PET-OMat-S (machine-learned potential) predicts that tetragonal Ag₂MnSe₄Si (I4̄, No. 82) has an energy of formation of -0.33 eV per atom. PET-OMat-S (machine-learned potential) predicts that orthorhombic PtSe₄Sn (Imma, No. 74) has an energy of formation of -0.39 eV per atom. SOGGA predicts that orthorhombic CuLaMnP₂ (F222, No. 22) (remark: doubtful: it includes the strain energy of another functional's geometry) has an energy of formation of -0.87 eV per atom. MACE-MPA-0 (machine-learned potential) gives tetragonal Ga₃Ni₁₂Ru (P4/mmm, No. 123) an energy of formation of -0.20 eV per atom.